When an In atom (neighbours O at 2.14, 2.14, 2.22, 2.22 and 2.53 Å; H at 1.91 Å; nearest metal Ga at 3.00 Å; 1.91 Å from the defect) at an O vacancy holding two H (charge 0; as two H on metals; the missing O was bonded to 2 In and 1 Ga; nearest metals Ga at 2.0 Å, In at 2.0 Å, In at 2.2 Å, Ga at 3.2 Å and Ga at 3.4 Å) in a-InGaZnO (In:Ga:Zn = 3:2:1) is calculated with HSE06 on r2SCAN geometries (remark: such values missed their lab check, which had only other elements; a learned potential made the glass; the sign means little, as η is near 1), the ¹¹⁵In NQCC (C_Q) is 107 MHz and the ηQ is 0.99.
When the dissociation step *SiH3SiHSiH2 → *SiH3SiH + *SiH2 on the (110) facet of CoSi2 terminated by both Co and Si is calculated with rev-vdW-DF2 (remark: the saddle has no imaginary mode on a rigid slab; the barrier may be too low, as DFT didn't follow the whole path), the breaking Si–Si bond length in the transition state is 3.27 Å, the net QTAIM charge on the adsorbate in the transition state is 0.27 e and the ZPE correction to Ea,fwd is 0.00 eV.
When the reaction CH3CH(CH3)NC(CH2)NCH(CH3)CH3* → CH3CH(CH3)NC(CH2)NC(CH3)CH3* + H* on Al/Cu-terminated η2-CuAl(001) (axes b < c < a) is calculated with optB88-vdW//rev-vdW-DF2 (remark: not checked against measurements), the ΔE of reaction with adsorbates at infinite separation is 0.50 eV.
When O2 adsorbate on Ru(0001) predosed with 1.3 cod per square nanometre (1.59 nm² cell, cod: 1,5-cyclooctadiene) is calculated with rev-vdW-DF2 (remark: this method missed its lab check on clean surfaces; an adsorbed state may be short-lived; it may split as it lands), the energy of adsorption (negative = exothermic) is -2.22 eV.